First-principles data

crystal  space group  method  result  lab value
Ca3Ba2Cs2H8S2  I4/mmm  r2SCAN  density ρ 3.35 g/cm³; energy above the lowest-energy combination of other phases 16 meV per atom; cohesion energy 3.11 eV per atom  -
GaInS3  Pnnm  r2SCAN+rVV10  density ρ 4.18 g/cm³; energy above the lowest-energy combination of other phases -8 meV per atom; cohesion energy 3.78 eV per atom  -
BiNi2V  Cmcm  r2SCAN  density ρ 9.11 g/cm³; energy above the lowest-energy combination of other phases 118 meV per atom; cohesion energy 4.12 eV per atom; total density of states (TDOS) at E_F 0.64 per eV per atom  -
AlYSe2  R-3m  r2SCAN+rVV10  density ρ 4.40 g/cm³; energy above the lowest-energy combination of other phases 359 meV per atom; cohesion energy 4.59 eV per atom  -
Zn3As2Se6  I-43m  r2SCAN+rVV10  density ρ 4.67 g/cm³; energy above the lowest-energy combination of other phases 31 meV per atom; cohesion energy 2.96 eV per atom  -
GeSi38BC39As  P1  r2SCAN  density ρ 3.36 g/cm³; energy above the lowest-energy combination of other phases 40 meV per atom; cohesion energy 6.34 eV per atom  -
EuIr4B4  P42/n  r2SCAN  density ρ 13.80 g/cm³; energy above the lowest-energy combination of other phases -24 meV per atom; cohesion energy 6.74 eV per atom; total density of states (TDOS) at E_F 0.63 per eV per atom  -
Zr15CrO6N18  R3  r2SCAN  density ρ 5.69 g/cm³; energy above the lowest-energy combination of other phases 88 meV per atom; cohesion energy 6.88 eV per atom  -
scheelite-type rubidium perrhenate  -  r2SCAN+rVV10  density ρ 5.14 g/cm³; energy above the lowest-energy combination of other phases -171 meV per atom; cohesion energy 5.43 eV per atom  density 4.99 g/cm³ (H0_4)
Fe2Ra2GeO7  P21  r2SCAN+U  density ρ 6.04 g/cm³; energy above the lowest-energy combination of other phases 9 meV per atom  -
NaCa2Ir2O7  Cmc21  r2SCAN+rVV10  density ρ 7.03 g/cm³; energy above the lowest-energy combination of other phases 75 meV per atom; cohesion energy 5.23 eV per atom; total density of states (TDOS) at E_F 0.20 per eV per atom  -
lead chromate (PbCrO4)  I41/a  r2SCAN+U  density ρ 6.40 g/cm³; energy above the lowest-energy combination of other phases 9 meV per atom  PbCrO4 (crocoite, P21/c): density 6.12 g/cm³